Computed values

According to rev-vdW-DF2, InGaSe2Te in P3m1 has a heat of formation of -0.34 eV atom⁻¹.